TiN on 1.8 nm HfO2 and 0.7 nm SiO2, cap plane with 1 Al, oxygen plane with 3 N was studied in VASP (PBE), where its V_T equals -0.178 V, its log₁₀ J_g equals -1.87 A/cm² and its effective work function of the gate electrode (Φ_m,eff) equals 4.03 eV.